Simulation summary

According to rev-vdW-DF2, 1L AlS (GaSe type) on polar 1L Ga2S3 (α-In2Se3 type) (1×1 on 1×1 cells, the polar layer strained to fit, as the polar layer's dipole switches from away from GaSe-type AlS to toward it) (remark: not checked against measurements) has a change in areal energy density of 0.61 meV/Å^2, an ESP step change (top-side vacuum minus bottom-side vacuum) of 2.826 V, a change in the conduction band offset (GaSe-type AlS's edge minus the polar layer's) of -1.466 eV and a change in the mean electrostatic potential at GaSe-type AlS's atoms relative to the polar layer's of 1.384 V.

At the HSE06-D3(BJ) on r2SCAN+rVV10 geometries level, monolayer ZrS2 on a polar monolayer of CuInP2Se6 (√3×√3 on 1×1 cells, rotated by 30°, the polar layer strained to fit, as the polar layer's dipole switches from away from ZrS2 to toward it) (remark: not checked against measurements; probably too large, from the D3 term) shows a change in areal energy density of -2.20 meV/Å^2.

At the rev-vdW-DF2 level, a vertical stack of monolayer GaS (top) and polar monolayer α-In2Se3 (bottom) (2×2 on √3×√3 cells, rotated by 30°, the polar layer strained to fit, as the polar layer's dipole switches from away from GaS to toward it) (remark: not checked against measurements; sensitive to the choice of valence shells) shows a change in areal energy density of 0.65 meV/Å^2.

At the r2SCAN+rVV10 level, a ZrSe2 monolayer on a polar CuBiP2Se6 monolayer (√3×√3 on 1×1 cells, rotated by 30°, the polar layer strained to fit, as the polar layer's dipole switches from away from ZrSe2 to toward it) (remark: not checked against measurements) shows a change in areal energy density of -0.61 meV/Å^2, an ESP step change (top-side vacuum minus bottom-side vacuum) of 0.569 V, a change in the ZrSe2 valence band edge measured from the polar layer's valence band edge of -0.273 eV, a change in ΔEC (EC of ZrSe2 minus EC of the polar layer) of -0.262 eV and a change in the atom-averaged electrostatic potential difference V(ZrSe2) − V(polar layer) of 0.281 V.

At the HSE06-D3(BJ) on r2SCAN+rVV10 geometries level, monolayer boron phosphide on a polar monolayer of CuInP2Se6 (2×2 on 1×1 cells, the polar layer strained to fit, as the polar layer's dipole switches from away from boron phosphide to toward it) (remark: not checked against measurements; probably too large, from the D3 term) shows a change in areal energy density of -2.74 meV/Å^2.